a single Nb adatom at a close-packed step of Pt(100) by PBEsol (remark: the adatom is metastable, as it's lower once it enters or rearranges the surface) => energy at the step's foot relative to the terrace -0.428 eV